ZrTiO4 in No. 216 was studied in DFT-PBEsol, where its volume equals 27.3 Å³ per atom.
fluorite-type CoSi2 in No. 225 (+1.2% biaxial strain in the (001) plane) was studied in DFT-PBE (remark: without LO-TO splitting), where its top optical phonon equals 337 cm⁻¹.
Within MEAM (force field), Ni5Pd3 in I4/mmm (+1% biaxial strain in the (001) plane, other dimensions held) is found to have an energy relative to the unstrained cell of 3.088 meV/atom and a mean in-plane stress, positive in tension of 3.806 GPa.
cooperite (PtS) (+3% biaxial strain in the (100) plane, other dimensions held) was studied in rev-vdW-DF2, where its lowest optical phonon at the zone centre (negative if imaginary) equals 98.92 cm⁻¹.